DFT results

a-HfO<sub>2</sub> (6.7 OH/nm²), reaction O-H* + Hf(NMe2)4 → O-Hf(NMe2)3* + HNMe2 (Hf(NMe2)4 = tetrakis(dimethylamido)hafnium) at a full inhibitor layer of 1-octanethiol (bound by OctSH + OH* → C8H17S* + H2O; 4.2 per nm²), less one molecule per cell,, cell footprint 1.19 nm², gas pressure set to 10 Pa by transition-state theory on rev-vdW-DF2//r²SCAN+rVV10 (remark: not checked against measurements; an unconfirmed saddle; one patch of a glass that a learned potential made; with estimated vibrations) → log10 of the rate constant of the reaction from the adsorbed state in s⁻¹ (250 °C) -7.0
a-SiO<sub>2</sub> (4.1 OH/nm²), reaction O-[C3H9Si]* + Cu(dmap)2 → O-Cu(dmap)* + [C3H9Si]dmap (Cu(dmap)2 = bis(1-dimethylamino-2-propoxo)copper) at a full inhibitor layer of (dimethylamino)trimethylsilane (bound by SiMe3(NMe2) + H* → SiC3H9* + C2H7N; 2.8 per nm²), less one molecule per cell,, cell footprint 1.45 nm², gas pressure set to 10 Pa by transition-state theory on optB88-vdW//r²SCAN+rVV10 (remark: not checked against measurements; an unconfirmed saddle; one patch of a glass that a learned potential made; the slab has a lower form; with estimated vibrations) → log10 of the rate constant of the reaction from the adsorbed state in s⁻¹ (250 °C) -9.5